Computed values

DD-PBE0 on HSE06 geometries run on corundum (aluminum oxide), Ca at the Al position complexed with Zr at the Al position, charge -1, spin 1/2, about C3 symmetry, nucleus: Al with 6 O at 1.81 to 2.00 Å, 2.89 Å from the atom with the most spin, mean of 3 alike (remark: the isotropic part lacks core polarization) finished: isotropic ²⁷Al hyperfine coupling a = 5.62 MHz, axial ²⁷Al hyperfine coupling b (A∥ = a + 2b) = 0.52 MHz
r2SCAN on HSE06 geometries run on wurtzite AlN (P63mc), Zr on Al's site next to a vacancy of N, charge 0, spin 1, about Cs symmetry, nucleus: Al with 3 N at 1.89 to 1.92 Å, 2.84 Å from the atom with the most spin (remark: the isotropic part lacks core polarization) finished: isotropic ²⁷Al hyperfine coupling a = 67.6 MHz, axial ²⁷Al hyperfine coupling b (A∥ = a + 2b) = 7.18 MHz